Simulation summary

AK13 gives monoclinic ordered BeMgSe1.5S0.5 (space group Cm) a mean electronic relative permittivity of 4.281 and a long-wavelength refractive index (mean over directions) of 2.069.
DFT (PBEsol) predicts that cubic LiKHgTe (space group F-43m) (remark: doubtful) has a mean electronic relative permittivity of 9.638 and a long-wavelength refractive index (mean over directions) of 3.104.
HLE16 gives monoclinic Ca4H6BrCl (space group C2/m) ((010)-plane biaxial strain: +1.5%) a mean electronic relative permittivity of 4.099 and a long-wavelength refractive index (mean over directions) of 2.025.
EV93 gives Mg2AgInSe4 (space group I-42m) a mean electronic relative permittivity of 5.486 and a long-wavelength refractive index (mean over directions) of 2.342.
r2SCAN meta-GGA gives ilmenite NaNbO3 a mean electronic relative permittivity of 3.746, a long-wavelength refractive index (mean over directions) of 1.935 and a birefringence (extraordinary less ordinary index) of -0.385.
r2SCAN meta-GGA predicts that monoclinic ordered MgSiP0.5Sb0.5As (space group C2) (+3% biaxial strain in (001), no Poisson relaxation) (remark: doubtful) has a mean electronic relative permittivity of 9.494 and a long-wavelength refractive index (mean over directions) of 3.081.
r2SCAN+D3(BJ) predicts that ilmenite-type ZnGeO3 (space group R-3) ((11-20)-plane biaxial strain: +1.5%) has a mean electronic relative permittivity of 4.037 and a long-wavelength refractive index (mean over directions) of 2.009.
DFT (PBEsol) gives monoclinic ordered Ba0.2Sr0.6Ca0.2O (space group Cm) a mean electronic relative permittivity of 3.983 and a long-wavelength refractive index (mean over directions) of 1.996.
DFT-LDA predicts that orthorhombic Rb2PbBrI3 (space group Immm) (remark: doubtful) has a mean electronic relative permittivity of 4.418 and a long-wavelength refractive index (mean over directions) of 2.102.
DFT (PBEsol) predicts that monoclinic RbTlCuAuI4 (space group C2) has a mean electronic relative permittivity of 5.269 and a long-wavelength refractive index (mean over directions) of 2.296.
r2SCAN meta-GGA gives tetragonal RbK2TeH (space group P4/mmm) a mean electronic relative permittivity of 3.560, a long-wavelength refractive index (mean over directions) of 1.887 and a birefringence (extraordinary less ordinary index) of 0.009.
DFT (PBEsol) predicts that monoclinic RbTlSb2S4 (space group C2) (remark: doubtful) has a mean electronic relative permittivity of 7.532 and a long-wavelength refractive index (mean over directions) of 2.744.
DFT (PBEsol) predicts that rhombohedral Rb2HfCl6 (space group R-3) has a mean electronic relative permittivity of 2.991, a long-wavelength refractive index (mean over directions) of 1.730, a birefringence (extraordinary less ordinary index) of 0.000 and a lowest optical phonon at the zone centre (negative if imaginary) of 13.29 cm⁻¹.
r2SCAN meta-GGA predicts that BaSr3Mg2P4 (space group Cm) has a mean electronic relative permittivity of 7.071 and a long-wavelength refractive index (mean over directions) of 2.659.
r2SCAN+D3(BJ) gives KNaYScTe4 (space group P2/m) (remark: doubtful) a mean electronic relative permittivity of 6.835 and a long-wavelength refractive index (mean over directions) of 2.614.
GAM predicts that monoclinic CsI2 (space group C2/m) has a mean electronic relative permittivity of 4.300 and a long-wavelength refractive index (mean over directions) of 2.074.
r2SCAN meta-GGA gives monoclinic ScSb2Se2S2Br (space group C2/m) a mean electronic relative permittivity of 8.548 and a long-wavelength refractive index (mean over directions) of 2.924.
DFT (PBEsol) gives monoclinic MgIn2O4 (space group P2_1/m) a mean electronic relative permittivity of 4.273 and a long-wavelength refractive index (mean over directions) of 2.067.
AM05 predicts that AgInC4P2N2 (space group Cmm2) has a mean electronic relative permittivity of 2.720 and a long-wavelength refractive index (mean over directions) of 1.649.
DFT (PBEsol) predicts that trigonal HgMg5S3Se3 (space group P3m1) (remark: doubtful) has a mean electronic relative permittivity of 5.260 and a long-wavelength refractive index (mean over directions) of 2.293.
DFT (PBEsol) predicts that monoclinic Na3LaAc2Te6 (space group C2/m) has a mean electronic relative permittivity of 7.057 and a long-wavelength refractive index (mean over directions) of 2.657.
DFT (PBEsol) gives trigonal ordered Rb0.5Na1.5Te (space group P-3m1) (fixed RbAg3Te2 cell) (remark: doubtful) a mean electronic relative permittivity of 6.133 and a long-wavelength refractive index (mean over directions) of 2.477.
r2SCAN+D3(BJ) predicts that tetragonal TaBiO5 (space group P4/n) (remark: doubtful) has a mean electronic relative permittivity of 6.226 and a long-wavelength refractive index (mean over directions) of 2.495.
DFT (PBEsol) gives trigonal KLiZnTe2 (space group P3m1) (remark: doubtful) a mean electronic relative permittivity of 6.317 and a long-wavelength refractive index (mean over directions) of 2.513.
DFT (PBEsol) predicts that monoclinic Ag2ZnSiSe4 (space group Pc) (remark: doubtful) has a mean electronic relative permittivity of 8.432 and a long-wavelength refractive index (mean over directions) of 2.904.
DFT (PBEsol) predicts that Ba5SrB2P2O6 (space group P-6m2) has a mean electronic relative permittivity of 5.145, a long-wavelength refractive index (mean over directions) of 2.268 and a birefringence (extraordinary less ordinary index) of -0.048.
AK13 gives trigonal BeZn2S3 (space group P3m1) a mean electronic relative permittivity of 4.739, a long-wavelength refractive index (mean over directions) of 2.177 and a birefringence (extraordinary less ordinary index) of 0.020.
r2SCAN+D3(BJ) gives AlInWO6 (space group P312) (-1% biaxial strain in the (10-10) plane) a mean electronic relative permittivity of 5.223 and a long-wavelength refractive index (mean over directions) of 2.285.
DFT (PBEsol) predicts that NaAlSnSe4 (space group I-4) has a mean electronic relative permittivity of 5.951, a long-wavelength refractive index (mean over directions) of 2.439 and a birefringence (extraordinary less ordinary index) of -0.016.
SOGGA gives rhombohedral KTlPb2Br6 (space group R3) (remark: doubtful) a mean electronic relative permittivity of 4.660 and a long-wavelength refractive index (mean over directions) of 2.159.
DFT (PBEsol) gives trigonal AuAgF6 (space group P312) (remark: doubtful) a mean electronic relative permittivity of 12.71 and a long-wavelength refractive index (mean over directions) of 3.564.
DFT (PBEsol) predicts that rhombohedral Rb3Sc2AlSb3H3 (space group R3) has a mean electronic relative permittivity of 6.616 and a long-wavelength refractive index (mean over directions) of 2.572.